Within HSE, the (V_O–V_O) defect complex in HZO (HfZrO₄) (Pc) (polar orthorhombic phase, Hf and Zr in alternate (001) planes, charge -1, spin 1/2, on the O site with 2 Hf and 2 Zr at a mean 2.19 Å and the O site with 2 Hf and 2 Zr at a mean 2.19 Å, about C1 symmetry, nucleus: Zr with 6 O at 2.07 to 2.24 Å, 3.4 Å from the atom with the most spin) (remark: hardly checked against measurements for such a metal; this charge is never the stable one; much of the isotropic part may be the PAW potential's error; the isotropic part is numerically unsure by about 3 MHz; the orbital term is left out, and may be large; the isotropic part lacks core polarization) is found to have an isotropic ⁹¹Zr hyperfine coupling a of 14.6 MHz.
Within r2SCAN on HSE06 geometries, a Cᵢ center in monoclinic zirconia (charge +1, spin 1/2, about C1 symmetry, nucleus: Zr with 7 O at 2.08 to 2.24 Å and 1 C at 2.39 Å, 2.39 Å from the atom with the most spin) (remark: this charge is never the stable one; the isotropic part is numerically unsure by about 3 MHz; the isotropic part lacks core polarization; in a test radical the isotropic part was over 25% off the all-electron value) is found to have an isotropic ⁹¹Zr hyperfine coupling a of 25.0 MHz.